- oxygen vacancy near the a-HfO2/a-InGa3Zn2O8 interface, 2.0 Å deep in a-HfO2, measured from interface 1: r2SCAN (remark: one site in one model; shallow levels aren't counted; includes a wider rearrangement of the stack; a lower structure may be missing) stable charge across the gap of amorphous InGa3Zn2O8 2 e
- an O vacancy near the interface of amorphous Al2O3 on amorphous InGa3Zn2O8, 1.9 Å into the amorphous Al2O3 from interface 2, at a site bonded to 2 Al: HISS (remark: one site in one model; shallow levels aren't counted; a lower structure may be missing) stable charge across the gap of amorphous InGa3Zn2O8 2 e